formula & space group & functional & remark & formation energy from the elements [eV per atom] & measured \\
\hline
Mg$_{3}$P$_{2}$ & P$\bar{3}$m1, no. 164 & WC & doubtful: it includes the strain energy of another functional's geometry & -0.68 & Mg3P2 (Ia-3): formation enthalpy -464.6 kJ/mol (298 K, relative to white phosphorus) \\